When the reaction HCOOH* → HCO* + OH* on Rh(111) precovered with 2.5 Me-amd per nm² (1.57 nm² cell, Me-amd: N,N'-dimethylacetamidinate) is calculated with r2SCAN+rVV10//rev-vdW-DF2 (remark: the same calculation in rev-vdW-DF2 missed its lab check on clean surfaces' barriers; the barrier may be too high, as the path starts above the reactants' lowest state; any barrier to entering the layer is left out; the slab's lower magnetic state isn't used), the energy of the transition state relative to the gas-phase reactant is -0.64 eV.
When CH3OH(ads) → CH3O(ads) + H(ads) on Ru(0001) at a CO precoverage of 5.9 nm⁻² (supercell area of 1.02 nm²) is calculated with optB88-vdW//rev-vdW-DF2 (remark: the same calculation in rev-vdW-DF2 missed its lab check on clean surfaces' barriers; any barrier to entering the layer is left out), the energy of the transition state relative to the gas-phase reactant is -0.03 eV.
When N2H4(ads) → NH2NH(ads) + H(ads) on Ir(111) at a PF3 precoverage of 2.9 nm⁻² (supercell area of 1.03 nm²) is calculated with optB88-vdW//rev-vdW-DF2 (remark: the same calculation in rev-vdW-DF2 missed its lab check on clean surfaces' barriers; any barrier to entering the layer is left out), the energy of the transition state relative to the gas-phase reactant is -0.95 eV.
When HCOOH* → CHOH* + O* on Mo(110) precovered with 5.3 I/nm² (supercell area of 1.12 nm²) is calculated with rev-vdW-DF2 (remark: this method missed its lab check on clean surfaces' barriers; any barrier to entering the layer is left out), the energy of the transition state relative to the gas-phase reactant is -0.68 eV.
When the reaction Ni(acac)2* → Ni(acac)* + acac* on Al/Ni-terminated NiAl(110) precovered with 21.9 Ni per nm² (1.64 nm² cell, acac: acetylacetonate) is calculated with rev-vdW-DF2 (remark: this method missed its lab check on clean surfaces' barriers; only an estimate, as no saddle converged), the energy of the transition state relative to the gas-phase reactant is -2.24 eV.
We ran RPBE//rev-vdW-DF2 on the reaction CoCp2* → Co(cyclo[CCHCHCHCH])(Cp)* + H* on Co/Si-terminated CoSi(100) precovered with 6.4 Cl per nm² (supercell area of 1.56 nm²) (remark: any barrier to entering the layer is left out) and found that its energy of the transition state relative to the gas-phase reactant is 0.57 eV.
When I loss from TiI4* to give TiI3* and I* on the Al-terminated (110) facet of Al3Ti already carrying 17.9 Ti adatoms per nm² (supercell area of 1.4 nm²) is calculated with r2SCAN+rVV10//rev-vdW-DF2 (remark: the same calculation in rev-vdW-DF2 missed its lab check on clean surfaces' barriers; may include the slab's own magnetism; the program warned about an electronic state; the top lies below the separated reactants or products), the energy of the transition state relative to the gas-phase reactant is -7.67 eV and the energy of the transition state less that on the clean surface, both relative to the gas is -5.04 eV.
When the reaction ScCp2Cl* → ScCp2* + Cl* on Al/Sc-terminated Al3Sc(111) precovered with 2.5 (Cp) per nm² (supercell area of 2.03 nm²) is calculated with RPBE//rev-vdW-DF2 (remark: the surface itself rearranges; any barrier to entering the layer is left out), the energy of the transition state relative to the gas-phase reactant is 1.32 eV.
When the reaction Co(iPr-amd)2* → Co(iPr-amd)* + iPr-amd* on Si-terminated CoSi2(111) precovered with 6.1 H per nm² (1.49 nm² cell, iPr-amd: N,N'-diisopropylacetamidinate) is calculated with rev-vdW-DF2 (remark: this method missed its lab check on clean surfaces' barriers; the barrier may be far too high, as the path may not begin at the reactant's lowest pose; a lower path may have been missed; any barrier to entering the layer is left out), the energy of the transition state relative to the gas-phase reactant is -1.37 eV.
When the reaction Ru(chd)(CO)3* → Ru(cyclo[CH2CHCHCHCHCH])(CO)3* + H* on Al-terminated RuAl(100) precovered with 22.3 Ru per nm² (1.61 nm² cell, chd: 1,3-cyclohexadiene) is calculated with optB88-vdW//rev-vdW-DF2 (remark: the same calculation in rev-vdW-DF2 missed its lab check on clean surfaces' barriers; the program warned about an electronic state; the layer rearranges into a higher form than its reference, and a lower one may exist; the search may have missed a lower arrangement of the layer; further bonds break past the saddle), the energy of the transition state relative to the gas-phase reactant is -4.78 eV.
We ran optB88-vdW//rev-vdW-DF2 on the reaction SiHCl3* → SiCl3* + H* on Si-terminated Mo3Si(110) precovered with 11.8 N per nm² (1.35 nm² cell) (remark: the same calculation in rev-vdW-DF2 missed its lab check on clean surfaces' barriers; the layer has a lower arrangement that the search missed; the surface itself rearranges; counts from the reactant's rearranged layer; may include a further rebuilding of the surface) and found that its energy of the transition state relative to the gas-phase reactant is -0.04 eV.
When the surface reaction CoCl2(ads) → CoCl(ads) + Cl(ads) on CoAl(110) (Al/Co termination, Al precoverage 14.3 nm⁻²) (supercell area of 0.91 nm²) is calculated with optB88-vdW//rev-vdW-DF2 (remark: the same calculation in rev-vdW-DF2 missed its lab check on clean surfaces' barriers), the energy of the transition state relative to the gas-phase reactant is -4.41 eV.
We ran RPBE//rev-vdW-DF2 on SiH3Cl* → SiH2Cl* + H* on W-precovered, Si-terminated tetragonal WSi2(112) (18.5 W/nm²) (supercell area of 1.24 nm²) (remark: the surface itself rearranges; the layer rearranges into a higher form than its reference, and a lower one may exist; the layer is metastable; only an estimate, as no saddle converged; a reactant or product has no intact minimum) and found that its energy of the transition state relative to the gas-phase reactant is -1.96 eV.
When the reaction Ni(CH2CHCH2)(Cp)* → Ni(CH2CHCH2)* + (Cp)* on Ni-terminated δ-Ni2Si(100) (axes b < a < c) precovered with 7.6 H per nm² (1.05 nm² cell) is calculated with rev-vdW-DF2 (remark: this method missed its lab check on clean surfaces' barriers; the layer rearranges into a higher form than its reference, and a lower one may exist), the energy of the transition state relative to the gas-phase reactant is -1.81 eV.
When cleavage of SiH2I2* into SiHI2* + H* on a NiSi2(111) slab terminated by Si and pre-covered by 7.8 CO per nm² (supercell area of 1.15 nm²) is calculated with RPBE//rev-vdW-DF2 (remark: the layer has a lower arrangement that the search missed; the surface itself rearranges; counts from the reactant's rearranged layer; the top may be too high, as its layer is in a higher form than the reactant's; the layer is metastable), the energy of the transition state relative to the gas-phase reactant is 1.37 eV.
We ran rev-vdW-DF2 on the reaction Cu(hfac)(vtms)* → Cu(CF3C(O)CC(CF3)O)(vtms)* + H* on Al-terminated θ-CuAl2(001) precovered with 5.5 C2H5 per nm² (1.83 nm² cell, hfac: hexafluoroacetylacetonate, vtms: vinyltrimethylsilane, SiC5H12) (remark: this method missed its lab check on clean surfaces' barriers; the surface itself rearranges; the layer rearranges into a higher form than its reference, and a lower one may exist; any barrier to entering the layer is left out) and found that its energy of the transition state relative to the gas-phase reactant is 2.33 eV.